We ran DFT-PBEsol on a v_Y× center in Y₂HfP₃ [I4/mmm, #139] (30-site supercell) and found that its density of states within about 0.4 eV of the Fermi level is 0.210 states/eV per atom.

We ran r2SCAN+SOC on the (010) surface of Mo2Si3C5 [Imm2] (7.6 Å film) and found that its density of states within about 0.2 eV of the Fermi level is 0.276 states/eV per atom.